formula  symmetry  system  method  result
Rb$_{2}$TiF$_{4}$Cl$_{2}$  C2/m  -  DFT-LDA  E$_{f}$ -2.96 eV atom⁻¹
SrCa$_{2}$F$_{6}$  P-31m  +1.6% (0001) biaxial strain  HSE06 hybrid DFT  calculated direct gap E$_{g}$,dir 8.660 eV; strain energy per atom 1.960 meV per atom; mean biaxial stress (tension positive) 1.161 GPa